DFT results

## α-cristobalite SiO2(101) slab bearing 4.9 single silanols (≡Si-OH) per square nanometer of surface, band of the C-C stretch of CH bonded to two C and Hf (the lower in wavenumber of 2 such; 2 modes per cell) at the reacting site after the step O-H* + HfCp2Cl2 → O-Hf(C5H5)2Cl* + HCl, A_cell = 1.6 nm²
DFT-PBEsol results
remark: not checked against measurements; the product may have lower forms; rough, from few k-points
infrared intensity per cell, sum of the two in-plane polarizations: 1.5 km/mol